Computed values

Calculations on a neutral Al antisite on the Sb site (Al(Sb)) in aluminum antimonide (P3m1, no. 156) (Al-rich chemical potentials, 36 atoms per supercell, biaxial ε∥ = +1% in (0001)) with PET-OMat-S (machine-learned potential) yield a formation energy of 1.90 eV.

With GGA-PBE, we obtain for the neutral As vacancy (V(As)) (next to 3 Al and 1 Ga) in CuPt-ordered GaAlAs2 (R3m, no. 160) (64-atom cell, chemical potentials of the pure elements) (remark: doubtful) a formation energy of 3.76 eV.

With GGA-PBE, we obtain for the neutral Ta vacancy (V(Ta)) in TaNb3Sb4 (Pmm2, no. 25) (32-atom cell, chemical potentials of the pure elements) a formation energy of 1.04 eV.

With LDA, we obtain for a neutral Te antisite on the Bi site (Te(Bi)) in GeBiSbTe4 (R3m, no. 160) (28-atom cell, chemical potentials of the pure elements) (remark: doubtful: it includes the strain energy of another functional's geometry) a formation energy of 1.06 eV.